Simulation summary

SrS3 in P-421m by r2SCAN -> frequency of the most intense Raman mode 449 1/cm, area % of the strongest Raman peak 34, scattering efficiency of the strongest Raman line 1800 ×10⁻⁹ per cm per sr, summed Raman efficiency ΣS_i (all peaks) 5300 ×10⁻⁹ per cm per sr, orientationally averaged clamped-ion permittivity 5.69
tetragonal Al<sub>14</sub>Ca<sub>12</sub>O<sub>33</sub> in I-4, tetragonal by r2SCAN -> frequency of the most intense Raman mode 247 1/cm, area % of the strongest Raman peak 15, scattering efficiency of the strongest Raman line 15 ×10⁻⁹ per cm per sr, summed Raman efficiency ΣS_i (all peaks) 97 ×10⁻⁹ per cm per sr, orientationally averaged clamped-ion permittivity 2.68
tetragonal Ga<sub>2</sub>MgSiAs<sub>4</sub> in I-42m, tetragonal by r2SCAN -> frequency of the most intense Raman mode 245 1/cm, area % of the strongest Raman peak 29, scattering efficiency of the strongest Raman line 1300 ×10⁻⁹ per cm per sr, summed Raman efficiency ΣS_i (all peaks) 4500 ×10⁻⁹ per cm per sr, orientationally averaged clamped-ion permittivity 10.32
SnB5O7F3 in Cmc21 by r2SCAN -> frequency of the most intense Raman mode 167 1/cm, area % of the strongest Raman peak 18, scattering efficiency of the strongest Raman line 21 ×10⁻⁹ per cm per sr, summed Raman efficiency ΣS_i (all peaks) 110 ×10⁻⁹ per cm per sr, orientationally averaged clamped-ion permittivity 2.75